Computed values

* monoclinic Pb3 S4 Se1 Sn2 in #5, Cu(Pb) center (site 3 of 3), 1 in every 15 substituted: N12 (remark: doubtful: the cells may differ in a second way, such as a distortion that only some of them made, so their differences needn't come from the stated change) calculated maximum gap around the Fermi energy 0.365 eV
* tetragonal Ga1 In3 Sb4 in #115: HISS calculated maximum gap around the Fermi energy 0.699 eV, calculated energy gap between occupied and unoccupied states 0.699 eV
* trigonal Ge6 S1 Se4 Te1 in #156, S(Se)[0] center (site 2 of 4), periodic cell with 36 atoms: HSE06 hybrid DFT calculated maximum gap around the Fermi energy 0.510 eV, calculated energy gap between occupied and unoccupied states 0.510 eV
* monoclinic Ba1 Cd2 Cs2 Se4 in #12, Cl(Se) center (3-fold site), 1 in every 12 substituted: evGW0@r²SCAN (remark: doubtful) calculated maximum gap around the Fermi energy 1.152 eV
* triclinic Al3 In3 P4 Sb2 in #1, Sb(i)[0] center, periodic cell with 48 atoms: SOGGA11-X calculated maximum gap around the Fermi energy 2.028 eV, calculated energy gap between occupied and unoccupied states 2.028 eV, M_tot per cell 1 μB, largest atomic spin magnetic moment 0.355 μB
* rhombohedral Ga1 N5 Sc2 Y2 in #166, Pb(Sc) center, 1 in every 6 substituted: DFT (PBEsol) calculated maximum gap around the Fermi energy 0.490 eV, calculated energy gap between occupied and unoccupied states 0.000 eV
* K2CoV2O7 in P-421m: MS0 calculated maximum gap around the Fermi energy 2.285 eV, calculated energy gap between occupied and unoccupied states 2.285 eV
* MgBeZn2Te4 in P3m1, Al substituting for Zn (site 1 of 2), 1 in 8: DD-RSH-CAM calculated maximum gap around the Fermi energy 2.104 eV, calculated energy gap between occupied and unoccupied states 0.000 eV